Computed values

| formula | symmetry | system | method | remark | surface energy σ [J/m²] | experiment |
|---|---|---|---|---|---|---|
| Co3PdGe4 | C2/m, monoclinic | (100) surface plane, film thickness 11.6 Å | MACE-MPA-0 (machine-learned potential) | - | 1.8 | - |
| AlNbO4 | Pbcn | (010) surface, 11.3 Å film | r²SCAN+D3(BJ) | - | 1.4 | - |
| TiVSi4 | P2/c, monoclinic | (001) surface plane, film thickness 5.8 Å | DFT (LDA) | - | 2.3 | - |
| cubic elpasolite Rb2KCrF6 | - | (110) surface plane, film thickness 6.3 Å | MACE-MPA-0 (machine-learned potential) | - | 0.4 | - |
| Ti5Nb | Cm, monoclinic | (010) surface plane, film thickness 4.3 Å | DFT-r2SCAN | - | 2.1 | - |
| AlTaO4 | C2/m, monoclinic | (001) surface plane, film thickness 18.5 Å | MACE-MPA-0 (machine-learned potential) | - | 0.8 | - |
| rutile-type SiO2 | - | (110) surface plane, film thickness 14.8 Å | DFT-PBEsol | - | 1.4 | SiO2 (amorphous): mean surface energy 0.259 J/m² (296 K, heat of solution) |
| BaCd2Sb2 | P-3m1 | (10-11) surface, 7.3 Å film | PET-OMAD-S (machine-learned potential) | - | 0.3 | - |
| LaCuSb2 | P4/nmm, tetragonal | (100) surface plane, film thickness 8.8 Å | PET-OMAD-S (machine-learned potential) | - | 0.7 | - |
| face-centered cubic Au | - | (001) surface plane, film thickness 4.1 Å | EAM (force field) | - | 0.9 | Au (fcc, Fm-3m): mean surface energy 1.4 J/m² |
| B2 CoFe | Pm-3m, cubic | (110) surface plane, film thickness 12.1 Å | MACE-MPA-0 (machine-learned potential) | - | 2.4 | - |
| wurtzite MgSe | P63mc | (10-10) surface, 11.0 Å film | DFT (LDA) | doubtful: it includes the strain energy of another functional's geometry | 0.6 | - |
| L10 NiMn | P4/mmm | (110) surface, 12.3 Å film | MACE-MPA-0 (machine-learned potential) | - | 1.7 | - |
| BiSb | R3m, rhombohedral | (11-20) surface plane, film thickness 6.7 Å | PET-MAD-S 1.6 (machine-learned potential) | - | 0.6 | - |
| HfGa2 | I41/amd, tetragonal | (001) surface plane, film thickness 6.3 Å | DFT-PBEsol | - | 1.5 | - |
| BaNCSCl | P21/m, monoclinic | (010) surface plane, film thickness 4.6 Å | optB86b-vdW | doubtful: it includes the strain energy of another functional's geometry | 0.3 | - |
| orthorhombic ZnGeN2 | Pna21 | (100) surface, 10.9 Å film | DFT-PBEsol | - | 1.8 | - |
| GeSi2N4 | P21/m, monoclinic | (010) surface plane, film thickness 4.4 Å | DFT-PBEsol | - | 2.7 | - |
| pyrite-type PtBi2 | - | (001) surface plane, film thickness 10.1 Å | DFT-r2SCAN | doubtful: it includes the strain energy of another functional's geometry | 0.6 | - |
| WSiGe | Pmmn, orthorhombic | (010) surface plane, film thickness 12.1 Å | revPBE | doubtful: it includes the strain energy of another functional's geometry | 1.8 | - |
| RuNiSi | P-62m, hexagonal | (10-10) surface plane, film thickness 11.5 Å | PET-OMat-S (machine-learned potential) | - | 2.1 | - |
| Pd7Se2 | P21/c | (010) surface, 5.3 Å film | DFT (LDA) | doubtful: it includes the strain energy of another functional's geometry | 1.3 | - |
| TaVO5 | P21/m, monoclinic | (010) surface plane, film thickness 9.3 Å | DFT-r2SCAN | - | 0.8 | - |
| anatase-type ZrO2 | - | (001) surface plane, film thickness 13.3 Å | DFT-PBEsol | - | 1.2 | ZrO2 (monoclinic, P21/c): mean surface energy 3.4 J/m² (surface enthalpy, anhydrous surface, averaged over facets, calorimetry on nanoparticles) |
| CuBiTeSe | Pmc21, orthorhombic | (010) surface plane, film thickness 4.4 Å | DFT-PBE | - | 0.1 | - |
| LiCdPtSn | F-43m, cubic | (110) surface plane, film thickness 4.6 Å | DFT-PBEsol | - | 0.8 | - |
| ZrGeTe | P4/nmm, tetragonal | (100) surface plane, film thickness 5.8 Å | MACE-MPA-0 (machine-learned potential) | - | 1.1 | - |
| Hf2CN | P-3m1, trigonal | (10-10) surface plane, film thickness 5.5 Å | DFT-PBEsol | - | 2.7 | - |
| SrZn2N2 | P2/m | (110) surface, 5.1 Å film | vdW-DF | doubtful: it includes the strain energy of another functional's geometry | 0.4 | - |
| GaAlPSb | P3m1 | (11-20) surface, 4.1 Å film | PET-OMat-S (machine-learned potential) | - | 0.4 | - |
| ordered NiGe0.5Si0.5 | P21/m, monoclinic | (001) surface plane, film thickness 11.3 Å | DFT-PBEsol | - | 1.6 | - |
| bcc Sr | - | (311) surface plane, film thickness 8.0 Å | PET-OMAD-S (machine-learned potential) | - | 0.4 | - |